compound; space group; functional; gap's change for 1% of stretch in the plane [meV]
CrSBr; Pmmn; r2SCAN+rVV10; -43